First-principles data

When the reaction CH3C(O)CHCCH* → CH2C(O)CHCCH* + H* on Sc/Si-terminated ScSi(010) (axes c < a < b) is calculated with rev-vdW-DF2 (remark: this method missed its lab check), the intrinsic activation energy of the surface step, from the adsorbed reactant is 0.95 eV.
We ran RPBE//r2SCAN+rVV10 on the reaction MeOH → OMe* + H* (dissociative adsorption) on adsorbate-free RuO₂(110) (cell cross-section 1.18 nm² parallel to the surface) (remark: not checked against measurements; its electronic state is in doubt; r2SCAN+rVV10's magnetism here may be an artefact) and found that its reactant adsorption energy (negative if bound) is -0.68 eV and its reaction energy from separated reactants to product is -0.76 eV.
We ran rev-vdW-DF2//r2SCAN+rVV10 on AlMe2(OiPr) adsorbed on Si(111), with one Cl on each top Si atom (coverage 0.87 per nm², reacted: split into AlC4H10OCl (with Cl from the surface, unbound) and CH3 (on Si), 1 Al-C bond opened) (remark: not checked against measurements; counts from the monomer, though the vapour can be largely dimers; other products may be lower) and found that its reactive adsorption energy E_ads vs. gas-phase adsorbate (more negative = stronger binding) is -1.39 eV.
We ran r2SCAN on r2SCAN+rVV10 geometries on one N2 molecule in silicon-rich hydrogenated amorphous silicon nitride (SiN:H) with 13% H (modelled as Si52N56H16) (at one cell's bottleneck, in a ring of 8 Si and 6 N atoms, centred 1.22 Å from the nearest atom of the undisturbed glass, closest contact N to H 2.03 Å) (remark: not checked against measurements; the glass is a bond-switching model; for the intact gas, which may also react with the glass) and found that its activation energy for permeation, from the gas phase to the top of the easiest path through the glass is 3.45 eV and its bottleneck energy of the easiest diffusion path through the glass, relative to the most stable site is 3.14 eV.
When the reaction TiCpCl3* → Ti(cyclo[CCHCHCHCH])Cl3* + H* on Al-terminated Al3Ti(110) precovered with 17.1 H per nm² (1.4 nm² cell) is calculated with r2SCAN+rVV10//rev-vdW-DF2 (remark: the same calculation in rev-vdW-DF2 missed its lab check on clean surfaces' barriers; the surface itself rearranges; the layer rearranges into a higher form than its reference, and a lower one may exist; the search may have missed a lower arrangement of the layer; any barrier to entering the layer is left out), the energy of the activated complex relative to the reactant in the gas phase is -0.06 eV.
We ran r2SCAN+rVV10 on the etch step (*O)Si(OH)3 + H2O(g) + H2O(g) → *OH + H2O(g) + Si(OH)4(g) (H2O breaking the last Si-O back bond, with a second H2O as the proton's relay; once the site has reacted with 2 H2O) on amorphous Si₂N₂O surface with 1.7 NH₂/nm², 3.4 OH/nm² and 3.4 NH/nm² (scission of the 1.68 Å bond at the Si with starting Si-O bonds of 1.62, 1.63, 1.63 and 1.68 Å, in-plane cell area 1.18 nm²) (remark: this method missed its lab check on barriers; a higher saddle may lie on the way; its edge-sharing tetrahedra may be unusually reactive; one patch of a glass that a learned potential made; one site of one small amorphous model; the saddle covers only a later part of the step; the saddle covers only part of the step; the surface is metastable, as it has a lower form) and found that its reverse activation barrier with respect to the adsorbed final state is 2.23 eV.
When the reaction N(CH3)3* → CH3N(CH2)CH3* + H* on Al-terminated D023-ZrAl3(110) is calculated with harmonic transition-state theory on RPBE//rev-vdW-DF2, the log10 of the rate constant of the forward reaction in s⁻¹ at 200 °C is -2.2, the log10 of the rate constant of the forward reaction in s⁻¹ at 300 °C is 0.4, the log10 of the rate constant of the forward reaction in s⁻¹ at 400 °C is 2.3, the log10 of the site-normalized backward rate constant in s⁻¹ at unit coverages, 300 °C is -0.6 and the base-10 logarithm of the reactive sticking coefficient at 300 °C is -13.6.
We ran ωB97X-D3(BJ) on the transition state of the gas-phase protolysis Hf(CH3O)3(OH) + H2O → Hf(CH3O)2(OH)2 + CH3OH (singlet path) and found that its breaking Hf–O bond length is 2.18 Å, its Hf-O Mayer bond order (breaking bond) is 0.52, its breaking H–O bond length is 1.24 Å, its H-O Mayer bond order (breaking bond) is 0.45, its distance between the Hf and O atoms of the bond being made is 2.19 Å and its Mayer's bond order for the nascent hafnium-oxygen bond is 0.57.